* Mo-site-doped 2H-MoSe2 (P63/mmc) with an atomic ratio Hf/(Mo + Hf) of 4.17% (6.7×10²⁰ cm⁻³), bulk layered host at its undoped r2SCAN+rVV10 lattice constants, regularly spaced neutral dopants, without spin-orbit effects: TASK on r2SCAN+rVV10 geometries (remark: not checked against measurements; its carriers are neither clearly free nor bound; the valence band edge is ill-defined) doping-induced shift of the lowest sublevel of the split valence band edge -0.526 eV, VBM spectral weight (lowest split component) 13 %, doping-induced shift of the second-lowest VBM-derived level 0.123 eV, spectral weight (SW) of the second lowest of the levels split from the top of the valence band 85 %
* B-doped InGaZnO4 (R3m, 6.25% of Ga sites, 7.7×10²⁰ cm⁻³), crystal with separate Ga and Zn layers, neutral dopants in a periodic supercell, undoped r2SCAN lattice parameters, C_s site symmetry, without SOC: LAK on r2SCAN geometries (remark: not checked against measurements; the valence band edge is ill-defined) doping-induced shift of the lowest sublevel of the split valence band edge -0.153 eV, VBM spectral weight (lowest split component) 58 %, doping-induced shift of the second-lowest VBM-derived level 0.267 eV, spectral weight (SW) of the second lowest of the levels split from the top of the valence band 32 %
* bulk SiGe (F-43m) in which V substitutes for 6.25% of the Ge (N_V = 1.5×10²¹ cm⁻³), ordered-alloy model without spin-orbit coupling, periodic arrangement of neutral dopant atoms, undoped bulk r2SCAN cell dimensions: r2SCAN (remark: not checked against measurements) ΔE_VBM (doped − undoped, lowest sublevel, maj. spin) -0.284 eV, spectral weight w of the lowest-lying sublevel of the majority-spin valence-band edge 75 %, energy shift on doping of the second-lowest component of the split valence band maximum in the majority-spin channel 1.235 eV, 2nd-lowest E_v sublevel spectral weight (majority spin) 9 %, doping shift of level 3 (counted upward in energy) of the split VBM, majority spin 1.825 eV, majority-spin spectral weight of the third-lowest level of the split top of the valence band 13 %
* Fd-3m diamond containing 2.8×10²¹ cm⁻³ of substitutional Sn (1.56% of all C sites), without spin-orbit coupling, periodic arrangement of neutral dopant atoms, undoped bulk r2SCAN cell dimensions: TASK on r2SCAN geometries (remark: not checked against measurements) doping-induced shift of the lowest sublevel of the split valence band edge -1.223 eV, VBM spectral weight (lowest split component) 27 %, doping-induced shift of the second-lowest VBM-derived level 0.524 eV, spectral weight (SW) of the second lowest of the levels split from the top of the valence band 69 %
* Mg-substituted AlP (F-43m, 1.56% Mg occupancy on the Al site, 3.8×10²⁰ cm⁻³), without spin-orbit coupling, periodic arrangement of neutral dopant atoms, undoped bulk r2SCAN cell dimensions: TASK on r2SCAN geometries (remark: not checked against measurements) doping-induced shift of the lowest sublevel of the split valence band edge -0.227 eV, VBM spectral weight (lowest split component) 15 %, doping-induced shift of the second-lowest VBM-derived level 0.069 eV, spectral weight (SW) of the second lowest of the levels split from the top of the valence band 84 %
* MgZnO2 (space group 26, Pmc2₁) with an Ce concentration of 6.6×10²⁰ cm⁻³ on Mg sites (3.12% of them), ordered-alloy model without spin-orbit coupling, periodic arrangement of neutral dopant atoms, undoped bulk r2SCAN cell dimensions: r2SCAN (remark: not checked against measurements) ΔE_VBM (doped − undoped, lowest sublevel, maj. spin) -0.041 eV, spectral weight w of the lowest-lying sublevel of the majority-spin valence-band edge 29 %, energy shift on doping of the second-lowest component of the split valence band maximum in the majority-spin channel 0.005 eV, 2nd-lowest E_v sublevel spectral weight (majority spin) 61 %